When a neutral Ge atom on Ga's site in clean GaAs (111)A substrate with the (2×2) surface structure (periodic surface cell, 1.66 nm²) is calculated with r2SCAN+rVV10, the average germanium–host bond length in the first atomic layer of the surface is 2.56 Å, the average Ge–host bond length for Ge in the third atomic layer is 2.48 Å and the fifth-layer mean Ge–host bond length is 2.48 Å. We ran r2SCAN+rVV10 on a neutral Ge atom on C's site in H-covered diamond(001)-2×1 (1.01 nm² cell) and found that its mean bond length of Ge to its host neighbors in the ninth layer is 1.77 Å.